Calculated properties

Q: What does ωB97M-V//ωB97X-D3(BJ) give for an intermediate of the gas-phase oxidative addition Rh(MeCp) + Si2H6 → Rh(MeCp)(SiH3)2 (triplet, both the breaking and the forming bonds present) (remark: not checked against measurements)?
A: The ΔH(298 K) relative to separated reactants is -126.9 kJ/mol.

Task: estimate the r2SCAN result for the Σ9 (5 5 11)/(1 1 13)[1-10] asymmetric tilt grain boundary in diamond-cubic Si (remark: not checked against measurements).
Answer: ideal work of cleavage of the bulk crystal on the GB planes 3.57 J m-2

Task: estimate the HSE06-D3(BJ)//r2SCAN+rVV10 result for the reaction O-H* + Ru(C6H6)(chd) → O-Ru(C6H6)(chd·H)* (Ru(C6H6)(chd) = (benzene)(1,3-cyclohexadiene)ruthenium) on Cu2O(100) with 5.6 bridging OH per nm² (a model of copper's native oxide) (1.43 nm² cell) (remark: not checked against measurements).
Answer: ΔE, separated reactants → adsorbed products -0.07 eV

Q: What does r2SCAN+rVV10 give for an anatase TiO2 supercell of 8 formula units with 1 P substituting for Ti and 1 N for O (lowest-energy configuration found, zero stress, space group P1) (remark: not checked against measurements)?
A: The P effective coordination number is 4, the maximum deviation of phosphorus from its ideal crystallographic position is 0.50 Å, the maximum deviation of oxygen from its ideal crystallographic position is 0.63 Å and the maximum deviation of nitrogen from its ideal crystallographic position is 0.39 Å.

Task: estimate the r2SCAN+rVV10 result for a Cl atom (in AlCl3; bonded to Al, and to Ti of the surface; one of 3 alike) of reacted AlCl3 (inserted into a surface bond) on clean (001) face of TiSi2 in the C54 structure (adsorbed at an areal density of 0.64/nm²) (remark: the thin slab distorts; the surface is metastable, as it has a lower form; other products may be lower).
Answer: interatomic distance between bonded Cl and Al atoms 2.32 Å, adsorbate–surface Cl–Ti bond length 2.51 Å and vertical offset Δz from the highest non-H atom of the pre-adsorption surface 2.3 Å

Q: What does HSE06 on r2SCAN+rVV10 geometries give for layered hexagonal (held flat) ZnO with Sr on 25% of the cation sites (stress-free, one quasi-random Zn36Sr12O48 cell) (remark: this method missed its lab check)?
A: The calculated electronic band gap (counting any defect levels) is 2.96 eV.

Q: What does r2SCAN+rVV10 give for Hf0.5Zr0.5O2, polar orthorhombic Pca21 structure, O sublattice 6.25% vacant with no charge compensation (fully relaxed, one Hf16Zr16O60 special quasirandom structure (SQS), single-domain, x_1 along the long axis and x_3 along P, with P referenced to fluorite) (remark: not checked against measurements)?
A: The C44 is 92 GPa, the C55 is 95 GPa and the C66 is 134 GPa.

Task: estimate the r2SCAN+rVV10 result for anatase TiO2 with 3 Ti replaced by Si in a supercell of 8 formula units (single SQS, zero stress, space group P2) (remark: not checked against measurements).
Answer: Ti effective coordination number 5.9, maximum deviation of titanium from its ideal crystallographic position 0.07 Å and maximum deviation of oxygen from its ideal crystallographic position 0.18 Å